With DFT-LDA, we obtain for TiNiAl6 (C2/m) (C2/m order with 83% unlike pairs) (remark: doubtful: it includes the strain energy of another functional's geometry) an E_rel (reference: C2/m ordering, 50% unlike pairs) of 3.000 meV/atom.